an O dangling bond (backed by one Al) near the interface of amorphous Al2O3 on monolayer MoS2, 0.9 Å into the amorphous Al2O3 from interface 2, total charge 0, reaction: O-H → bare O + H on a nearby anion by r2SCAN+rVV10 (remark: one path at one site in one model; a route with other bond changes is lower; only H's modes are counted; not checked against measurements) → ZPE correction to the forward barrier (H) -0.133 eV, ZPE correction to E<sub>a</sub>,fwd with D in place of H -0.094 eV, ZPE(transition state) − ZPE(final state) for hydrogen -0.031 eV, ΔZPE of the reverse barrier with deuterium -0.022 eV, zero-point energy correction to the reaction energy, with hydrogen -0.102 eV, ΔE<sub>ZPE</sub> (reaction, D) -0.072 eV